rhombohedral C$_9$Si (R3m, no. 160) by PET-OMat-S (machine-learned potential) → elastic modulus C$_{44}$ 319.6 GPa, Poisson's ratio from the Hill-averaged bulk and shear moduli 0.139, theoretical Vickers hardness (H$_v$, empirical model) 49.36 GPa, longitudinal wave velocity of the polycrystalline aggregate 15.07 km/s, isotropic aggregate V$_S$ 9.754 km/s, Debye temperature from elastic constants 1700 K